| Formula | Space group | Method | Formation energy [eV per atom] |
|---|---|---|---|
| monocalcium gallate | P2₁/c, No. 14 | r2SCAN | -2.46 |
| Ti₈O₁₃ | R-3, No. 148 | HSE06 | -3.10 |
| U₂CoGe₂ | C2/m, No. 12 | r2SCAN | -0.36 |
| Nd₂Mo₃O₁₂ | C2/c, No. 15 | r2SCAN | -2.71 |